* AuBi3 (space group P4/mmm): DFT (PBE) (remark: doubtful) average DOS within approximately ±0.2 eV of the Fermi level 0.436 states/eV per atom, ⟨v_F⟩ 10.77 10⁵ m/s, energy difference ΔE with respect to the Fm-3m phase 12.34 meV atom⁻¹
* Al3As2N (space group I-4m2): DFT-LDA V/N 17.2 Å³ per atom